We ran r2SCAN on SnO₂ (space group No. 136) (rutile-type, [010] shear of (001) planes, otherwise stress-free) and found that its bond distance r_Sn–O (bond with the largest elongation, shear strain 17.5%) is 2.155 angstrom, its bond distance r_Sn–O (bond with the largest elongation, shear strain 21%) is 2.174 angstrom, its bond distance r_Sn–O (bond with the largest elongation, shear strain 24.5%) is 2.192 angstrom, its bond distance r_Sn–O (bond with the largest elongation, shear strain 28%) is 2.208 angstrom, its bond distance r_Sn–O (bond with the largest elongation, shear strain 31.5%) is 2.222 angstrom and its bond distance r_Sn–O (bond with the largest elongation, shear strain 35%) is 2.217 angstrom.